Simulation summary

compound & case & functional & remark & result \\
\hline
t-HfO$_{2}$ (110) slab in vacuum (P42/nmc, 2 cation layers) & hkl relative to a 3.6 Å × 3.6 Å × 5.2 Å cell, unpassivated, symmetry enforced & r²SCAN+rVV10 & not checked against measurements; keeps its phase only while its symmetry is held & d_1,2 (cation layers numbered from the surface, mean of both surfaces) 2.608 angstrom \\
free-standing Hf$_{0.5}$Zr$_{0.5}$O$_{2}$ slab (parent phase: polar orthorhombic Pca21, orientation: (111), cation layers: 2) & c-axis polarization, plane-by-plane Hf/Zr alternation, top and bottom each with 4 × (2 F in place of one O) per 45 Å² cell & r²SCAN+rVV10 & not checked against measurements; it may have no barrier to the lower form; only metastable & out-of-plane distance between metal-ion layers 1 and 2, numbered from the positively poled face 3.111 angstrom \\
a free-standing (100) film of 8 cation layers cut from tetragonal (P42/nmc) ZrO2 & indexed on a 3.6 × 3.6 × 5.2 Å cell, with 3 H2O taken up on each face per 37 Å² cell & r²SCAN+rVV10 & not checked against measurements & d_1,2 (cation layers numbered from the surface, mean of both surfaces) 1.518 angstrom; d_2,3 (cation layers numbered from the surface, mean of both surfaces) 2.001 angstrom; d_3,4 (cation layers numbered from the surface, mean of both surfaces) 1.684 angstrom; d_4,5 (cation layers numbered from the surface, mean of both surfaces) 1.899 angstrom \\